compound & symmetry & system & theory & remark & result \\
\hline
amorphous Ga-Zn oxide (Ga:Zn = 2:1) & - & O atom (bonded to 2 Ga and 2 Zn at 1.86 to 2.24 Å), defect-free, quenched sample 3 & HSE06 on r2SCAN geometries & such values missed their lab check; a learned potential made the glass & NQCC C_Q for ¹⁷O 3.58 MHz \\
hydroxylated β-Ga2O3(010) surface (5.8 terminal OH nm⁻², 5.8 bridging OH nm⁻²) & - & reaction O-GaCl2* + H2O → O-GaCl(OH)* + HCl (co-reactant's ligand exchange; following O-H* + GaCl3 → O-GaCl2* + HCl; the grafted Ga is bonded to one O and two OH of the surface), 1.37 nm² surface cell & ωB97M-V//r2SCAN+rVV10 & not checked against measurements & E_ads before reaction (negative = bound) -0.93 eV; E_rxn (separated products vs. separated reactants) 0.20 eV; pre-desorption reaction energy, from separated reactants to adsorbed products -0.15 eV; E_des of the gaseous product 0.35 eV \\
amorphous GaZnO_x (Ga/Zn = 5/1) & - & O atom (bonded to 3 Ga at 1.86 to 1.88 Å), pristine, quenched model 7 & HSE06 on r2SCAN geometries & such values missed their lab check; a learned potential made the glass & NQCC C_Q for ¹⁷O 6.34 MHz \\
GaAs & - & Te substituting for As adjacent to an As-on-Ga antisite (TeAs–AsGa), charge-state-specific ground-state geometry & DFT-r2SCAN & - & lowest eigenvalue of the elastic dipole tensor in charge state 0 (positive for lattice expansion) 8.6 eV; intermediate principal elastic dipole component, charge 0 (sign convention: positive = expansive) 8.6 eV; largest principal value of the elastic dipole tensor in charge state 0 (positive for lattice expansion) 9.2 eV \\
surface reaction Al(C2H5)* + H* = Al* + C2H6* on the Al/Ru-terminated (110) facet of RuAl & - & - & r2SCAN+rVV10//rev-vdW-DF2 & this method puts whole depositions too far uphill; the slab's lower magnetic state isn't used & reaction energy for separately adsorbed reactants and products 0.47 eV \\
reaction Ni(tmeda)Cl2* → Ni(tmeda)Cl* + Cl* on Al/Ni-terminated NiAl(110) precovered with 3.0 CH3CH(CH2)CH3 per nm² & - & 1.64 nm² cell, tmeda: tetramethylethylenediamine & harmonic transition-state theory on r2SCAN+rVV10//rev-vdW-DF2 & the same calculation in rev-vdW-DF2 missed its lab check on clean surfaces' barriers; the barrier may be far too high, as the path may not begin at the reactant's lowest pose; any barrier to entering the layer is left out; may be too fast, as any rise to the separated fragments isn't counted; may be bound too weakly, as this method favours another spin & log10 of the reactive uptake coefficient at 300 °C, excluding site blocking by the layer 0.0 \\
rutile GeO2 & - & Cr substituting for Ge (CrGe), overall spin moment 1 μB when the defect charge is +1, 2 μB when it is 0 & DFT-HSE06 & such values missed their lab check & 0 K emission peak width (FWHM) for capture of a CBM electron by the +1 charge state 0.59 eV \\
a-SiO2 with free OH (reconstructed) + 0.7 HF nm⁻² & - & recoil ejection of SiF(OH) from the surface, E_recoil = 18.65 eV applied to SiF(OH) as a whole along the outward surface normal, 2 Si-O surface bonds, Si 1.39 Å below the topmost atom, 1.45 nm² cell, 0 K, single trajectory, desorbing fragment = kicked atoms and any ligands dragged along, minus those lost & r2SCAN molecular dynamics & a learned potential made the glass & total on-site magnetic moment of the departing fragment's atoms at 7.19 fs 0.00 Bohr magnetons; total on-site magnetic moment of the departing fragment's atoms at 15.5 fs 0.00 Bohr magnetons; total on-site magnetic moment of the departing fragment's atoms at 23.93 fs 0.00 Bohr magnetons; total on-site magnetic moment of the departing fragment's atoms at 36.54 fs 0.00 Bohr magnetons; total on-site magnetic moment of the departing fragment's atoms at 61.71 fs 0.00 Bohr magnetons; total on-site magnetic moment of the departing fragment's atoms at 103.71 fs 0.00 Bohr magnetons \\
net process consuming one WCl5(g) and 5/6 (CH3)3CNH2(g) and producing 5/6 CH3CCH(g), 5/6 HCN(g) and 5 HCl(g) per atom of solid W deposited & - & - & ωB97M(2) with measured sublimation enthalpies & the same calculation in ωB97M-V missed its lab check & ΔH(298 K) of reaction 4.17 eV \\
AlN & - & Zn substituting for Al adjacent to Ti substituting for Al (ZnAl–TiAl), charge -1, spin 1/2, about Cs symmetry, nucleus: Al with 4 N at 1.85 to 1.90 Å, 3.19 Å from the atom with the most spin, mean of 2 alike & DD-PBE0 on HSE06 geometries & - & Voronoi atomic spin population ρ 0.005 electrons \\
YCoSi2 & Cmcm & - & r2SCAN + Boltzmann transport & this method missed its lab check & phonon-limited electrical resistivity along a at 295 K 20.5 micro-ohm cm; b-axis phonon-limited resistivity at 295 K 72.1 micro-ohm cm; ρ_c(295 K), phonon-limited 15.5 micro-ohm cm; direction-averaged phonon-limited resistivity at 295 K 23.6 micro-ohm cm \\
hafnon (HfSiO4) & - & La substituting for Hf adjacent to La substituting for Hf (LaHf–LaHf), charge 0, spin 1, about C1 symmetry, nucleus: Si with 4 O at 1.59 to 1.65 Å, 1.65 Å from the atom with the most spin & PBEsol on HSE06 geometries & the defect's images may have set the spin's place; the isotropic part lacks core polarization & isotropic hyperfine interaction with the ²⁹Si nucleus 9.61 MHz; anisotropic ²⁹Si hyperfine constant b (A∥ = a + 2b) -0.35 MHz \\